[r2SCAN+rVV10//rev-vdW-DF2] Zr(CH₃)Br₃* → ZrBr₃* + CH₃* on aluminum-terminated D0₂₃-phase ZrAl₃(110) (remark: this method puts whole depositions too far uphill): reaction energy (each species adsorbed separately) = 0.56 eV
[optB88-vdW//rev-vdW-DF2] breakup of the adsorbed ruthenium complex Ru(cyclo[CH₂CHCHCHCHCH])(C₆H₆) into surface-bound Ru(C₆H₆) and cyclo[CH₂CHCHCHCHCH] fragments on RuAl(110) terminated by aluminum and ruthenium (remark: this method puts whole depositions too far uphill; an adsorbate's ring lies on the surface, and has nearly left its metal): reaction energy (each species adsorbed separately) = -1.10 eV
[RPBE//rev-vdW-DF2] Mo(CO)₅* → Mo(CO)₄* + CO* on Si-terminated Mo₅Si₃(110) (remark: this method puts whole depositions too far uphill; a ligand is bound by another atom than usual): reaction energy (each species adsorbed separately) = -0.27 eV
[PBE0-D3(BJ) on r2SCAN+rVV10 geometries] amorphous TiO2, reaction Ti-O + H2S → Ti-SH + H-O of one molecule with one Ti-O bond, at one 1.94 Å bond picked as typical, with the attacked Ti bonded to 6 O, and the leaving O to 3 Ti at angles of 113° and 134° to the bond (remark: the same calculation in r2SCAN+rVV10 missed its lab check on reaction energies; a learned potential made the glass; other bonds change too; the search is unsure in glasses with a metal; the molecule splits at another bond first): reaction energy (from the free gas and the empty glass, negative if favourable) = 1.47 eV
[rev-vdW-DF2//r2SCAN+rVV10] OH-terminated α-Al₂O₃(0001) with a bridging-OH coverage of 15.3 per nm², reaction O-AlMeCl* + O3 → O-AlCl(OOOMe)* (oxidant's insertion; following O-H* + AlMe2Cl → O-AlMeCl* + CH4; the grafted Al is bonded to one O and two OH of the surface), surface supercell of 1.37 nm² (remark: not checked against measurements): reaction energy (from the separated reactants to the product) = -3.31 eV, reaction energy (from the separated reactants to the product, at the best site found) = -3.48 eV
[rev-vdW-DF2 on r2SCAN+rVV10 geometries] SiOCN glass (H atomic fraction 11%, model stoichiometry Si₄₀O₄₀N₁₈C₁₀H₁₄), reaction Si-O + CH3OH → Si-OCH3 + H-O of one molecule with one Si-O bond, at one 1.68 Å bond picked for a low product, with the attacked Si bonded to 2 O, 1 N and 1 C, and the leaving O to 2 Si at an angle of 153° to the bond (remark: the same calculation in r2SCAN+rVV10 missed its lab check on reaction energies; the glass is a bond-switching model): reaction energy (from the free gas and the empty glass, negative if favourable) = -0.58 eV
[r2SCAN+rVV10] Ge(110), with one H on each top Ge atom, etch step (*Ge)(*GeH)2Ge(NH2) + HCl(g) → (*Ge)(*GeH)GeCl(NH2) + *GeH2 (HCl breaking the Ge-Ge chain bond), 1.36 nm² cell (remark: not checked against measurements): reaction energy (from the separated reactants to the product) = 0.75 eV
[r2SCAN+rVV10//rev-vdW-DF2] surface reaction N₂O_ads → NO_ads + N_ads on Rh(111) with 9.9 × 10¹⁴ cm⁻² of preadsorbed O, A = 1.01 nm² (remark: not checked against measurements; the layer rearranges into a higher form than its reference, and a lower one may exist; the search may have missed a lower arrangement of the layer; the slab's lower magnetic state isn't used): reaction energy (each species adsorbed separately) = 0.05 eV